DFT-LDA gives Nb₃ZrHf₂N₆ (P3m1, No. 156) (biaxially strained by -1% in the (0001) plane) an electronic DOS in a window of about ±0.4 eV centered on the Fermi energy of 0.375 states/eV per atom, a strain energy per atom of 3.266 meV atom⁻¹ and a mean in-plane stress (negative in compression) of -4.348 GPa.

DFT (PBE) gives SnSi3 (Pmma) (+4.5% uniaxial strain along [010]) a lattice parameter a of 3.951 Å, a lattice parameter b of 4.267 Å, a c lattice constant of 11.46 Å, a density ρ of 3.489 g/cm³, an average nearest-neighbor distance of 2.444 Å and a minimum first-shell distance around Si of 2.389 Å.

PET-OMAD-S (machine-learned potential) gives ordered Hf₀.₅Zr₀.₅N (P3m1, No. 156) a volume of 11.5 Å3/atom.

LAK predicts that LuGe2TaO6 (P4/mmm) (remark: doubtful: it includes the strain energy of another functional's geometry) has a ΔH_f of -2.06 eV/atom.

vdW-DF-cx gives ordered Ge₀.₂₅Si₀.₇₅O₂ (Pmmm, No. 47) (biaxially strained by +2.4% in the (001) plane) a theoretical band gap of 2.80 eV.

PBE+D3(BJ) gives elemental selenium (Pmma, No. 51) ((001) biaxial strain, ε_∥ = +3%, ε_⊥ = 0) an electronic DOS in a window of about ±0.2 eV centered on the Fermi energy of 0.527 states/eV per atom, an average electron speed at the Fermi level of 10.30 10⁵ m/s and a mean in-plane stress (negative in compression) of 4.357 GPa.

PET-OMat-S (machine-learned potential) gives AlNiAgPt (Pmmm, No. 47) a VRH shear modulus G of 61.81 GPa, a VRH Young's modulus of 164.3 GPa, a Poisson's ratio (Hill) of 0.329, a longitudinal sound velocity v_l (polycrystalline) of 4.638 km/s, a polycrystalline transverse sound velocity of 2.343 km/s and a Debye temperature (elastic) of 322.0 K.

PET-MAD-S 1.6 (machine-learned potential) gives TiMg₂SiO₆ (R3, No. 146) (biaxially strained by -0.8% in the (101̄0) plane) a volume of 9.3 Å3/atom.